First-principles data

Y2AuCuGe2 in P3m1 was studied in PBEsol, where its c33 equals 124.6 GPa, its c44 equals 70.14 GPa, its free-carrier plasma energy averaged over all directions equals 1.635 eV, its ab-plane unscreened plasma frequency equals 1.861 eV, its orientation-averaged ρλ product equals 83.83 10⁻¹⁶ Ω m² and its bulk resistivity × MFP, basal plane equals 67.61 10⁻¹⁶ Ω m².
Within PBEsol, TiTaAgAl₅ intermetallic in P4/mmm is found to have a c33 of 205.7 GPa, a c44 of 66.11 GPa, a ν_VRH of 0.268, a polycrystalline longitudinal elastic wave velocity v_l of 5.909 km s⁻¹, a speed of sound (shear waves, polycrystal) of 3.325 km s⁻¹ and an elastic Debye temperature θ_D of 436.9 K.
VZrCN in I41md was studied in PBEsol, where its c33 equals 524.1 GPa, its c44 equals 107.2 GPa, its ν_VRH equals 0.260, its polycrystalline longitudinal elastic wave velocity v_l equals 8.404 km s⁻¹, its speed of sound (shear waves, polycrystal) equals 4.784 km s⁻¹ and its elastic Debye temperature θ_D equals 722.0 K.
strontium silver indium germanide (SrAgIn₂Ge) in I4mm was studied in PBEsol, where its c33 equals 108.0 GPa, its c44 equals 29.44 GPa and its ν_VRH equals 0.329.
BaCa2P2 in P-3m1 was studied in r2SCAN, where its c33 equals 58.52 GPa, its c44 equals 32.68 GPa, its ν_VRH equals 0.258, its polycrystalline longitudinal elastic wave velocity v_l equals 5.003 km s⁻¹, its speed of sound (shear waves, polycrystal) equals 2.858 km s⁻¹ and its elastic Debye temperature θ_D equals 301.1 K.
Within HSE06, Ir₃Ga₂Al intermetallic in P4/mmm is found to have a c33 of 383.0 GPa, a c44 of 87.84 GPa, a ν_VRH of 0.334, a polycrystalline longitudinal elastic wave velocity v_l of 4.998 km s⁻¹, a speed of sound (shear waves, polycrystal) of 2.494 km s⁻¹ and an elastic Debye temperature θ_D of 348.8 K.
Within HSE06, Ti₆CSb in R3̄ is found to have a c33 of 257.8 GPa, a c44 of 83.73 GPa, a ν_VRH of 0.245, a polycrystalline longitudinal elastic wave velocity v_l of 6.873 km s⁻¹, a speed of sound (shear waves, polycrystal) of 3.992 km s⁻¹ and an elastic Debye temperature θ_D of 523.0 K.
Within PBEsol, Ba₂SrZn₂ intermetallic in P3̄m1 is found to have a c33 of 25.36 GPa, a c44 of 11.95 GPa, a free-carrier plasma energy averaged over all directions of 3.121 eV, an ab-plane unscreened plasma frequency of 3.013 eV, an ω_p ∥ c of 3.327 eV and an orientation-averaged ρλ product of 17.03 10⁻¹⁶ Ω m².
Ti6RuTe2 in P-62m was studied in PBEsol, where its c33 equals 199.9 GPa, its c44 equals 74.59 GPa, its ν_VRH equals 0.306, its polycrystalline longitudinal elastic wave velocity v_l equals 5.614 km s⁻¹, its speed of sound (shear waves, polycrystal) equals 2.966 km s⁻¹ and its elastic Debye temperature θ_D equals 381.6 K.
indium strontium fluoride (In₂SrF₄) in I4/mmm was studied in r2SCAN+rVV10, where its c33 equals 44.92 GPa, its c44 equals 23.46 GPa and its ν_VRH equals 0.245.
Ti₄PdAg₃ intermetallic in P4/mmm was studied in PBEsol, where its c33 equals 188.0 GPa, its c44 equals 78.91 GPa, its ν_VRH equals 0.355, its polycrystalline longitudinal elastic wave velocity v_l equals 4.926 km s⁻¹, its speed of sound (shear waves, polycrystal) equals 2.334 km s⁻¹ and its elastic Debye temperature θ_D equals 310.7 K.
Within PBEsol, YNi₂Ga intermetallic in P6₃/mmc is found to have a c33 of 126.7 GPa, a c44 of 39.62 GPa, a ν_VRH of 0.300, a polycrystalline longitudinal elastic wave velocity v_l of 4.813 km s⁻¹, a speed of sound (shear waves, polycrystal) of 2.571 km s⁻¹ and an elastic Debye temperature θ_D of 340.1 K.